| Compound | System | Functional | Remark | Result |
|---|---|---|---|---|
| bare W(110) slab | Mo(C6H6)2 adsorbed on a full inhibitor layer of bis(dimethylamino)dimethylsilane (bound by SiMe2(NMe2)2 → SiC4H12N* + C2H6N*; 1.3 per nm²), less one molecule per cell,, 1.48 nm² of surface per supercell | transition-state theory on r2SCAN+rVV10 | not checked against measurements; a structure isn't fully relaxed; with estimated vibrations | Ea(molecular desorption, 250 °C) in the Arrhenius rate law 4.41 eV; log10(A_des / s⁻¹) for molecular desorption at 250 °C 17.6; decadic logarithm of the molecular desorption rate constant in s⁻¹ at 150 °C -35.0; decadic logarithm of the molecular desorption rate constant in s⁻¹ at 250 °C -24.9; decadic logarithm of the molecular desorption rate constant in s⁻¹ at 350 °C -18.1 |
| V_O near the a-HfO2/a-InGa3Zn2O8 interface | site in the amorphous HfO2 film, 4.2 Å off interface 2, CN = 3 (Hf) | TASK | one site in one model; shallow levels aren't counted; a lower structure may be missing | thermodynamically stable charge state for all Fermi levels in the gap of amorphous InGa3Zn2O8 2 e |
| the gas-phase dissociation ZnCl⁻ → Zn + Cl⁻ | - | ωB97M-V//ωB97X-D3(BJ) | not checked against measurements | energy change on dissociation at 0 K 0.69 eV |
| Si(100)(2×1) saturated with one NH2/H pair per dimer (all NH2 on one side of the row) | reaction NH2* + BuSH → SBu* + NH3 (BuSH = butanethiol), 1.18 nm² of surface per supercell | HSE06-D3(BJ)//r2SCAN+rVV10 | not checked against measurements | reaction energy from the separated reactants to the adsorbed products -0.93 eV; reaction energy including product desorption, relative to the separated reactants -0.60 eV; product desorption energy 0.33 eV |
| CH3C(CH2)CH3 on the Si-terminated (10-12) surface of TaSi2 | - | rev-vdW-DF2 | - | ΔZPE_ads 0.01 eV; net charge of the adsorbed species by Bader analysis -1.19 e; adsorption-induced work function change at a coverage of one adsorbate per 1.53 nm² -0.45 eV; highest unscaled harmonic adsorbate frequency ω_max 2988 cm⁻¹ |
| interstitial O in a stack of orthorhombic Hf0.5Zr0.5O2 between TiN(111) electrodes with 5.6 more O per nm² | 7.5 Å from the electrode's outer plane at interface 1, in the orthorhombic Hf0.5Zr0.5O2, 6.3×10¹³ per cm² | HSE06 | one site in one model; run without spin | defect charge q for the Fermi level at that of the electrode -2 e; ΔN_Bader of the electrode due to the defect (positive for electrons gained) -0.87; nearest-neighbor distance of the O atom, to Hf 2.02 Å; Bader charge on O -1.35 e |
| a-InGaZnO4 at a low density of 5.24 g/cm³ | O atom (bonded to 1 Ga and 2 Zn; 2.87 Å from the defect) at interstitial H (charge -1; as H on metal; nearest metals Zn at 1.6 Å, Zn at 1.8 Å, Zn at 3.3 Å, Ga at 3.4 Å and Ga at 3.7 Å) | LAK on r2SCAN geometries | such values missed their lab check; a learned potential made the glass; usually not the lowest form at this charge | ¹⁷O quadrupolar coupling constant C_Q 4.06 MHz |
| gas-phase reaction Ru(MeCp)2 → Ru(MeCp) + MeCp | - | optB88-vdW//PBE0-D3(BJ) | not checked against measurements | heat of reaction, ΔH, at 298 K 550.7 kJ/mol |